Compound	Symmetry	Theory	Formation energy [eV per atom]
CrCu3Se4	P-43m	MS-B86bl	-0.25